Computed values

Q: What does r2SCAN give for lithium magnesium nitride (LiMg2N2) in P-3m1, No. 164?
A: The volume is 10.5 Å³/atom.

Q: What does r2SCAN give for Cs2GaKOS2 in P2_1/c, No. 14?
A: The ΔE_f is -1.51 eV/atom.

Q: What does r2SCAN give for ReB in P-6m2?
A: The volume is 10.6 Å³/atom.

Q: What does r2SCAN give for bismuth sulphide in P-3m1, No. 164 (carriers: holes, per-atom: 0.1)?
A: The r2SCAN logarithmically averaged phonon energy ħω_log at a doping of 0.1 holes per atom is 10.8 meV.

Q: What does r²SCAN with spin-orbit coupling, by independent particles and with the shift to HSE06's gap, where absorption reaches 1 per μm give for Cu3Na3S2Se in Cmcm, No. 63 (gap: HSE06, wavelength: 589, thickness: 500)?
A: The threshold energy hν for an absorption coefficient of 1 per μm including the spin-orbit interaction is 1.44 eV.

Q: What does Meep, on r²SCAN give for Zr5Ge3 in P63/mcm?
A: The extinction ratio of the wire grid at 365 nm is 26.2 dB and the transmission of the wire grid at 365 nm is 65 %.

Q: What does r²SCAN+rVV10 give for Al2GeSb4Zn in I-4, No. 82?
A: The total magnetic moment per atom is 0.00 Bohr magnetons per atom.

Q: What does r2SCAN give for CaGeN2 in I-42d?
A: The hydrostatic piezoelectric charge coefficient is 0.0 pC/N, the max. piezoelectric shear coefficient d_shear is 227.5 pC/N, the maximum thickness-shear mode (TSM) coupling k² is 40.8 % and the piezoelectric sensing figure of merit of a clamped film is 22.7 GV/m.

Task: estimate the r2SCAN result for lutetium sulfide (LuS2) in C2/m, No. 12.
Answer: ΔE_f -1.86 eV/atom

Q: What does r2SCAN give for calcium indium nitride (Ca2InN) in Cmcm, No. 63?
A: The resistivity ρ at 300 K is 103.4 micro-ohm cm.

Q: What does r²SCAN, intrinsic part, bands filled at 300 K give for AsPtSe in P2_13, No. 198?
A: The r2SCAN SHC is -201 ħ/e S/cm and the r2SCAN spin Hall conductivity with spin polarization parallel to the spin current is 219 ħ/e S/cm.

Q: What does r2SCAN give for the (112) surface plane of iron cobalt aluminum boride (Fe2Co7Al2B8) in I-4m2, No. 119?
A: The surface formation energy is 2.23 J/m2.

Task: estimate the r²SCAN+DMFT at 600 K with a fixed double counting, paramagnetic, with an assumed rate for phonons result for CrZn7 in Fm-3m (double counting: fixed, bands: r2scan, kelvin: 600).
Answer: dc resistivity ρ at T = 600 K (DMFT) 87 micro-ohm cm

Task: estimate the r²SCAN+U result for columbite-type cadmium metavanadate.
Answer: ΔE_f -2.16 eV/atom

Q: What does r2SCAN give for BO in I-42d?
A: The ΔE_f is -1.73 eV/atom.

Q: What does r²SCAN+rVV10 give for InAl2BiSb2 in P-4m2?
A: The volume is 31.8 Å³/atom.

Q: What does r2SCAN give for strontium cobalt germanide (Sr3Co4Ge4) in I-43m, No. 217?
A: The volume is 19.1 Å³/atom.

Task: estimate the HSE06 with spin-orbit coupling result for AgPbF3 in Pnma.
Answer: calculated bandgap 3.55 eV

Q: What does a fit to the RPA's screening (on r²SCAN's bands) give for zinc hafnium titanium nitride (Zn2HfTiN4) in Pmn2_1, No. 31?
A: The screening parameter μ is 1.40 Å⁻¹.

Q: What does r²SCAN+rVV10 give for silver copper iodide (Ag4CuI5) in P-1, No. 2?
A: The total magnetic moment per atom is 0.00 Bohr magnetons per atom.

Q: What does the Boltzmann equation for a metal (on r²SCAN's electron-phonon coupling, with PBEsol's spin-orbit correction) give for LaSiSb in Cmcm (spin-orbit: if heavy)?
A: The phonon-limited electrical resistivity at room temperature (r2SCAN, including any spin-orbit correction) is 21.12 micro-ohm cm, the r2SCAN electron-phonon resistivity at room temperature in the lowest-resistivity direction, including any SOC correction is 13.78 micro-ohm cm, the maximum-to-minimum directional resistivity ratio from r2SCAN with any spin-orbit coupling correction is 8.37, the electron λ_mfp (300 K, r2SCAN, any SOC correction applied) is 10.6 nm, the τ_Drude(300 K) is 11.2 fs and the r2SCAN resistivity of a square wire of width 8 nm at room temperature, including any spin-orbit correction is 30.0 micro-ohm cm.

Task: estimate the r2SCAN result for A15 GeTa3(110) surface.
Answer: vacuum work function 4.40 eV

Q: What does r2SCAN give for the (100) surface plane of indium aluminum fluoride (InAl2F7) in Pmc2_1, No. 26?
A: The surface formation energy is 0.13 J/m2.

Task: estimate the r²SCAN+U result for copper gallium aluminum oxide (Cu3Ga2AlO6) in P6_3/mcm, No. 193.
Answer: volume 10.6 Å³/atom

Task: estimate the a model fitted to full electron-phonon transport (PBEsol, on bands fitted to HSE06's, with spin-orbit coupling) result for WTeSe in P-6m2 (carriers: holes).
Answer: maximum p-type power factor (direction-averaged, from a model fitted to full matrix elements) 42 μW/(cm K²)

Q: What does r2SCAN give for intermetallic Hf2IrAl3(001) surface in P2_1/m, No. 11?
A: The vacuum work function is 4.58 eV.

Task: estimate the r2SCAN result for half-Heusler CuMgSn.
Answer: smallest eigenvalue of the plasma frequency tensor 7.16 eV, E_p,mid/E_p,max of the three principal plasma energies 1, solar absorptance of a flat surface 31 %, light transmittance τ_v of a layer of thickness 10 nm under daylight illumination 72 %, −Re(ε)/Im(ε) at a wavelength of 633 nm 1.50 and reflectivity R(λ = 633 nm) 60 %

Q: What does r²SCAN+rVV10 give for the (101) surface plane of (C2H6)(CH4)(HCl)2(PCl2F) in P1, No. 1?
A: The surface formation energy is 0.11 J/m2.

Q: What does HSE06 give for Al2GaKP4Sn in P6_3mc, No. 186?
A: The calculated min. direct gap is 1.84 eV.

Task: estimate the r2SCAN result for AgAsIn2S2 in Cmc2_1, No. 36.
Answer: ΔE_f -0.50 eV/atom

Q: What does Meep, on r²SCAN give for yttrium indium silicide (Y2InSi2) in P4/mbm, No. 127 (gap: HSE06, wavelength: 365, period: 100, width: 30, height: 150)?
A: The extinction ratio of the wire grid at 365 nm is 32.8 dB and the transmission of the wire grid at 365 nm is 67 %.

Task: estimate the r2SCAN result for Ag2SiO3 in P212121.
Answer: K_0 98 GPa